Task: estimate the r2SCAN+rVV10 result for B2 O4 Ra1 in C2/m, No. 12.
Answer: bulk modulus K 87 GPa

Task: estimate the r²SCAN result for NaW3CN3 in P-3m1.
Answer: bulk modulus K 255 GPa

Task: estimate the r2SCAN+rVV10 result for Cu1 Ta1 Te4 Zn1 in I222, No. 23.
Answer: bulk modulus K 22 GPa

Q: What does r2SCAN+rVV10 give for phe-beryllium phosphorus nitride?
A: The bulk modulus K is 241 GPa.

Q: What does r2SCAN+rVV10 give for S1 Se2 Ta7 in C2/m, No. 12?
A: The bulk modulus K is 119 GPa.

Task: estimate the r²SCAN result for Se3 Te3 Th2 in Pm, No. 6.
Answer: bulk modulus K 22 GPa

Q: What does r2SCAN+rVV10 give for As1 Li1 O6 Te1 in R3, No. 146?
A: The bulk modulus K is 155 GPa.

Q: What does r²SCAN give for Ga4 Mg3 Pt17 in P422, No. 89?
A: The bulk modulus K is 213 GPa.

Q: What does r²SCAN give for Ba2 O12 Re1 Tl1 W2 in C2/c, No. 15?
A: The bulk modulus K is 46 GPa.

Task: estimate the r²SCAN result for La1 Th1 in P4/mmm, No. 123.
Answer: bulk modulus K 36 GPa

Q: What does r²SCAN give for La2Zn2O2Te2Se in I-4m2?
A: The bulk modulus K is 65 GPa.

Q: What does r²SCAN give for C8 Ge1 Si7 in F-43m, No. 216?
A: The bulk modulus K is 223 GPa.